Calculated properties

| formula | symmetry | case | method | remark | result | observed |
|---|---|---|---|---|---|---|
| orthorhombic ScNiC<sub>2</sub> | Amm2, orthorhombic | - | GGA-PBEsol | - | shear modulus G 105 GPa; modulus of elasticity in tension 265 GPa | - |
| orthorhombic Pd<sub>7</sub>Zn<sub>8</sub> | Immm, orthorhombic | - | r²SCAN | - | magnetic moment per atom 0.00 Bohr magnetons per atom | - |
| tetragonal zinc metaborate | I-4, tetragonal | temperature: 300 | r²SCAN | - | phonon thermal conductivity along the c axis at room temperature from r2SCAN Boltzmann transport calculations 29.08 W/(m·K); r2SCAN-calculated κ<sub>ph</sub>/CLTE at room temperature 7.19 MW/m | - |
| cubic HfZrRu<sub>2</sub> | Fm-3m, cubic | spin-orbit: if heavy | the Boltzmann equation for a metal (r2SCAN, scaled by Ziman's formula, with PBEsol's spin-orbit correction) | - | phonon contribution to the electrical resistivity at 77 K (Ziman formula) 0.84 μΩ cm | - |
| hexagonal HfSnC<sub>6</sub> | P6<sub>3</sub>mc, hexagonal | - | TASK | - | excess of the minimum direct energy gap over E<sub>g</sub> (DFT, TASK functional) 0.14 eV | - |
| hexagonal Pb<sub>3</sub>Sn | P6<sub>3</sub>/m, hexagonal | - | linear response in PBEsol | relaxed again into space group P6_3/mmc | electron-phonon coupling strength 1.30 | - |
| Cs4Zn7Sn6Sb10 | R3c | - | HSE | - | theoretical energy band gap 0.64 eV | - |
| In3Ga | P4/mmm | - | r²SCAN | - | crystal density 7.08 g/cc; cohesive energy of the solid 2.45 eV per atom; total density of states (TDOS) at E<sub>F</sub> 0.389 per eV per atom | - |
| TaSi2N4 | R3m | - | r²SCAN | the magnetic order is undecided | magnetic moment per atom 0.13 Bohr magnetons per atom | - |
| cubic NiPd<sub>3</sub>Cu<sub>4</sub> | Im-3m, cubic | - | r²SCAN | - | crystal density 10.25 g/cc; formation energy with respect to competing phases 71 meV/atom; cohesive energy of the solid 4.10 eV per atom; total density of states (TDOS) at E<sub>F</sub> 0.46 per eV per atom | - |
| tetragonal Mg<sub>3</sub>Cd<sub>5</sub>SbN | P4mm, tetragonal | - | r²SCAN | - | average volume per atom 19.1 Å³/atom | - |
| orthorhombic Cs<sub>2</sub>Te<sub>3</sub> | Cmc2<sub>1</sub>, orthorhombic | - | r2SCAN+rVV10 | - | dn_avg/dP 281.15 10⁻³ per GPa; maximum stress-optic constant C 307.1 per TPa; maximum M<sub>2</sub> (longitudinal acoustic mode) 3165.87 10⁻¹⁵ s³/kg; highest value of the Brillouin figure n⁷p²/(ρv) 34043.7 10⁻⁹ m² s/kg | - |
| rhombohedral Zr<sub>7</sub>NbMo (01-12) | R3, rhombohedral | - | r²SCAN | - | surface formation energy 1.81 J/m² | - |
| Hg2GeSe4 | P-42m | - | r2SCAN+rVV10 | - | crystal density 6.83 g/cc; formation energy with respect to competing phases 29 meV/atom; cohesive energy of the solid 2.58 eV per atom | Hg2GeSe4 (tetragonal, low-temperature modification, I-4): density = 7.09 g/cm³ (direct experimental density, not X-ray) |
| orthorhombic Li<sub>2</sub>PtS<sub>2</sub> | Immm, orthorhombic | - | r2SCAN+rVV10 | - | formation energy from the elements -0.98 eV per atom | - |
| orthorhombic InGaS<sub>2</sub> | Pnma, orthorhombic | - | r2SCAN+rVV10 | - | incompressibility 34 GPa | - |
| zinc-blende InP | F-43m | wavelength: 670, thickness: 2000, diameter: 20, bias: 3, gap: HSE06, bands: semilocal | HSE06, with r2SCAN's spin-orbit correction | - | theoretical energy gap of the photodiode's absorbing layer 1.33 eV | - |
| monoclinic AgCuSiTe<sub>3</sub> | Cc, monoclinic | temperature: 300 | r²SCAN | - | κ<sub>L</sub> along the highest-κ direction at room temperature (r2SCAN, BTE) 1.80 W/(m·K); isotopically pure average lattice thermal conductivity at room temperature (r2SCAN, BTE) 1.72 W/(m·K); 4ph scattering rate Γ<sub>4ph</sub> normalised by the total rate for heat-carrying modes at room temperature (BTE with r2SCAN force constants) 17.0 %; Λ<sub>50</sub> at room temperature (phonon BTE, r2SCAN) 112.9 nm; lattice thermal conductivity κ<sub>a</sub> at room temperature from r2SCAN BTE calculations 1.76 W/(m·K); BTE-calculated b-direction phonon thermal conductivity κ<sub>ph</sub> at room temperature in r2SCAN 1.62 W/(m·K) | - |
| Cs2HgSnTe4 | No. 125 | - | DD-r2SCANH with spin-orbit coupling | - | DD-r2SCANH minimum direct gap minus fundamental gap 0.11 eV | - |
| cubic zirconium selenite | Pa-3, cubic | - | r2SCAN+rVV10 | - | theoretical energy band gap 4.08 eV | - |
| tetragonal K<sub>2</sub>ZnV<sub>2</sub>O<sub>7</sub> | P-42<sub>1</sub>m, tetragonal | temperature: 300 | Boltzmann equation in PET-MAD, on a structure that the potential relaxed and DFT didn't | - | proportion of lattice thermal conductivity due to interband phonon tunnelling at room temperature (Boltzmann transport, machine-learned interatomic potential) 42.61 %; relative contribution of four-phonon processes to the scattering of heat-carrying modes at room temperature, from the Boltzmann transport equation with a machine-learned potential 18.0 %; mean free path above which phonons carry half of the heat at room temperature (Boltzmann transport, machine-learned potential) 4.4 nm; a-axis lattice thermal conductivity at room temperature (BTE, machine-learned potential) 1.01 W/(m·K); lattice thermal conductivity κ<sub>b</sub> at room temperature from BTE calculations with an ML potential 1.01 W/(m·K); c-axis lattice thermal conductivity at room temperature from the Boltzmann transport equation with a machine-learned potential 0.57 W/(m·K) | - |
| tetragonal Ag<sub>2</sub>ZnSnTe<sub>4</sub> | I-4, tetragonal | temperature: 300 | Boltzmann equation in r2SCAN | - | orientation-averaged phonon thermal conductivity at room temperature from r²SCAN Boltzmann transport calculations 1.73 W/(m·K); lowest directional κ<sub>L</sub> at room temperature (r2SCAN, phonon BTE) 1.71 W/(m·K); max/min LTC anisotropy at room temperature (DFT-r2SCAN + BTE) 1.04; mean phonon Γ/ω at room temperature (r2SCAN BTE) 3.81 %; fraction of the phonon thermal conductivity carried by interband tunneling at room temperature (r2SCAN BTE) 4.48 % | - |
| NaBaMgGaSe4 | I-4 | - | GGA-PBEsol | - | crystal density 4.45 g/cc; formation energy with respect to competing phases 30 meV/atom | - |
| cubic Y<sub>8</sub>O<sub>7</sub> | Fm-3m, cubic | - | r²SCAN | - | formation energy from the elements -2.79 eV per atom | - |